Computed values

With HSE06, we obtain for rhombohedral LiFeHfSnO₆ (R3) (at the lattice parameters of LiFeHfTiO₆) a largest on-site spin moment of 4.165 Bohr magnetons.
Calculations on trigonal Co₃AuSn₂ (P3̄m1) (spin-unpolarized) with r2SCAN (remark: doubtful: it includes the strain energy of another functional's geometry) yield a relative energy (reference: run with ferromagnetic initial moments) of 145.9 meV per Co atom.
Calculations on rhombohedral B₇As₃Sb₄ (R3) (-3.6% (0001) biaxial strain) with r2SCAN yield a volume per atom of 15.1 Å3/atom.
Calculations on monoclinic SiH₃F (P2₁/c) ([001]–[010] shear strain: +1.5%) with HSE06+D3 yield a calculated lowest direct band-gap energy E_dir of 7.632 eV, an E_strained − E_unstrained of -0.144 meV/atom and a shear stress component of 0.028 GPa.
Calculations on rhombohedral ZnO (R3m) (-3% (101̄0) biaxial strain) with r2SCAN yield an electron effective mass m* of 0.19 m_e. Measurements on unstrained ZnO (hexagonal, P63mc) find an electron mass of 0.27 m_e (300 K).
With BLYP, we obtain for tetragonal Cu₈Ge (I4/mmm) (+1% (001) biaxial strain) a density of states N(E) averaged over approximately EF ± 0.2 eV of 0.284 states/eV per atom.
Calculations on V3WSi2C6 (P3m1) (P3m1 order with 8% unlike pairs) with PBEsol yield a volume per atom of 11.2 Å3/atom.
With r2SCAN, we obtain for Ca2RuAgO6 (R3) (remark: doubtful: it includes the strain energy of another functional's geometry) an E_form of -1.77 eV/atom.
Calculations on orthorhombic ordered AuTe₀.₅S₀.₅ (Cmc2₁) with optPBE-vdW (remark: doubtful: it relaxed to a cell whose proportions differ from the given one's by over 8%) yield a density of states N(E) averaged over approximately EF ± 0.2 eV of 0.196 states/eV per atom.
With r2SCAN+D3(BJ), we obtain for rhombohedral Al₂NP (R3m) (-0.8% (101̄0) biaxial strain) a volume per atom of 14.6 Å3/atom.
Calculations on rhombohedral ordered K₀.₅Na₀.₅SrCl₃ (R3) (uniaxial [112̄0] strain of +2.25%) with MS1 yield a calculated lowest direct band-gap energy E_dir of 6.154 eV.
Calculations on cubic C₄H₁₂Br₄FeP (F4̄3m) (at 2 gigapascals) with HISS yield a calculated band gap Eg of 3.43 eV.
With r2SCAN, we obtain for rhombohedral Ta₅CN₄ (R3̄m) a D_calc of 14.92 g/cm³, an average nearest-neighbor distance ⟨dNN⟩ of 2.189 Å, a unit-cell parameter a of 3.132 Å and an average of the 6 shortest interatomic distances from the Ta site of 2.213 Å.
With PET-OMAD-S (machine-learned potential), we obtain for rhombohedral W₂CoAl₃ (R3̄m) (+1.5% (0001) biaxial strain) an E_strained − E_unstrained of 7.332 meV/atom and an avg. in-plane stress (+ = tension) of 5.862 GPa.
Calculations on orthorhombic AuS₂Cl (C222₁) with PET-OMat-S+D3(BJ) (machine-learned potential) yield a volume per atom of 24.4 Å3/atom.
With rev-vdW-DF2, we obtain for rhombohedral RuCl₂F₆ (R3̄) a spin polarization near the Fermi level of 98.96 % and a largest on-site spin moment of 1.674 Bohr magnetons.